Simulation summary

Compound & Theory & Result \\
\hline
single Sc-for-Si substitution in the terminating Si plane of NiSi$_2$(111) & rev-vdW-DF2 & Sc z-coordinate relative to the top atoms of the clean slab (positive towards vacuum) 0.46 angstrom; Sc displacement from the ideal lattice site 0.46 angstrom; nearest-neighbor Sc–Ni distance 2.55 angstrom; nearest-neighbor Sc–Si distance 2.88 angstrom; Sc Bader charge 1.35 e; maximum host-atom displacement 0.05 angstrom \\
substitutional scandium impurity on a host site 3.9 Å below the stepped (10$\bar{1}$5) face of ruthenium & rev-vdW-DF2 & Sc z-coordinate relative to the top atoms of the clean slab (positive towards vacuum) -3.82 angstrom; Sc displacement from the ideal lattice site 0.07 angstrom; nearest-neighbor Sc–Ru distance 2.67 angstrom; Sc Bader charge 1.36 e; maximum host-atom displacement 0.14 angstrom \\